With HSE06 ΔSCF, we obtain for an O atom (bonded to 2 Hf at 2.11 to 2.23 Å and 2 Zr at 2.13 to 2.22 Å; 2.4 Å from the defect's centre; 5.0 Å into the orthorhombic Hf0.5Zr0.5O2 from the interface) at an O vacancy (charge -2; 5.7 Å into the orthorhombic Hf0.5Zr0.5O2 from the interface) in a stack of o-Hf$_{0.5}$Zr$_{0.5}$O$_2$(100) on a-SiO$_2$ (remark: atoms' shifts narrowly missed their lab check; one small model of the interface; the alloy is an ordered stand-in) a core-level O 1s binding-energy shift (relative to the mean line inside the orthorhombic Hf0.5Zr0.5O2 without the defect) of -0.19 eV.
With HSE06 on r²SCAN geometries, we obtain for an In atom (bonded to 6 O; 2.71 Å from the defect) at interstitial H (charge -1; as H on metal; nearest metals Ga at 1.8 Å, In at 2.0 Å, In at 2.7 Å, In at 3.0 Å and Ga at 3.0 Å) in amorphous In-Ga-Zn-O (In:Ga:Zn = 2:2:1) (remark: such values missed their lab check, which had only other elements; a learned potential made the glass; usually not the lowest form at this charge) an indium-115 quadrupolar coupling C_Q of 182 MHz.
With a mean-field microkinetic model on rev-vdW-DF2 (worse than guessing on published processes), we obtain for Ru growth on Ru(0001) by thermal ALD with sequential exposures to Ru(CH$_2$CHCH$_2$)$_2$(1,5-COD) and H$_2$O (doses: 10 Pa for 2 s then 100 Pa for 10 s, with 5 s purges, cod: 1,5-cyclooctadiene) (remark: this model missed its lab check; the model has no sink for the precursor's carbon, so any that stays limits growth; no growth of Ru, with solid C favoured; that may be false, as this functional puts deposition too far uphill) a net growth per cycle of ruthenium at a deposition temperature of 100 °C of 0.00 atoms/nm², a net growth per cycle of ruthenium at a deposition temperature of 200 °C of 0.00 atoms/nm² and a net growth per cycle of ruthenium at a deposition temperature of 300 °C of 0.00 atoms/nm².
Calculations on AlHI$_2$(ads) on NiAl(110) with Al/Ni termination with r²SCAN+rVV10//rev-vdW-DF2 (remark: the same calculation in rev-vdW-DF2 missed its lab check on binding energies) yield an adsorption free energy in the harmonic approximation at 200 °C and 10 Pa of -1.15 eV, an adsorption free energy in the harmonic approximation at 300 °C and 10 Pa of -0.88 eV and an adsorption free energy in the harmonic approximation at 400 °C and 10 Pa of -0.61 eV.
With r²SCAN ΔSCF on r²SCAN+rVV10 geometries, we obtain for a surface Al atom (bonded to 5 O; 1.2 Å below the adsorbate-free surface's top heavy atom) beside reacted SiI4 (split into I3Si (on Al and O) and I (on Al)) on bare α-Al2O3(0001) (coverage 0.73 per nm²) (remark: its lab check passed, but had no case like this; other products may be lower) a XPS chemical shift of Al 2p3/2 from the substrate component of -0.18 eV, an initial-state Al 2p3/2 chemical shift referenced to the substrate signal of -0.25 eV and a ΔBE_final(Al 2p3/2) vs. substrate peak of 0.07 eV.
Calculations on the aqueous cleavage of the Sb-O bond of Sb(OH)2-OSb(OH)2 (a cluster model of the native oxide of a III-V compound of Sb) by HF2⁻ (3 further explicit waters, etchant at 1 mol/L, associative path) with ωB97M-V/C-PCM//B3LYP-D4 (remark: this method missed its lab check) yield a Gibbs free energy of the reactant complex relative to the separated reactants at 25 °C of 13.7 kJ/mol, a Gibbs energy of activation for TS1 measured from the separated reactants (Sb-F formation and H transfer, 25 °C) of 29.4 kJ/mol, a ΔG of the first intermediate (adduct) vs. separated reactants at 25 °C of 23.5 kJ/mol, a Gibbs free energy of TS2 (2 H transfers) relative to the separated reactants at 25 °C of 22.6 kJ/mol, a ΔG(IM2) relative to isolated reactants (adduct, T = 25 °C) of 9.5 kJ/mol and a relative Gibbs energy of the post-reaction complex (25 °C, separated reactants as zero) of -17.4 kJ/mol.
Calculations on decohesion at a (111) layer of cadmium atoms substituting for aluminum in cubic Al [Fm-3m] (Cd areal density 3.63 nm⁻², i.e. 1 per 4 in-plane primitive cells, uncharged cell, interlayer spacing 2.30 Å at the cut) with DFT (r2SCAN) (remark: not checked against measurements) yield a relaxed W$_{sep}$ (total for the two surfaces) of 1.494 J/m2.
With transition-state theory on optB88-vdW//r²SCAN+rVV10, we obtain for (cyclopentadienyl)indium adsorbed on amorphous SiO$_2$ with 4.1 OH/nm² (1.45 nm² supercell) (remark: not checked against measurements; one patch of a glass that a learned potential made; the reference surface relaxed to a lower form; the slab has a lower form) an Arrhenius parameter E$_a$ of molecular desorption at 250 °C of 0.90 eV, a log10 of the first-order rate constant for molecular desorption in s⁻¹ at 150 °C of 5.2, a log10 of the first-order rate constant for molecular desorption in s⁻¹ at 250 °C of 7.3, a log10 of the first-order rate constant for molecular desorption in s⁻¹ at 350 °C of 8.6 and a log10 of the first-order rate constant for molecular desorption in s⁻¹ at 450 °C of 9.6.